First-principles data

PBEsol+D3(BJ) predicts that B8P6SbAs in No. 38 (remark: doubtful: it includes the strain energy of another functional's geometry) has a B4P3As–B4P3Sb mixing energy (I-42m endmembers as reference) of 6.849 meV/atom.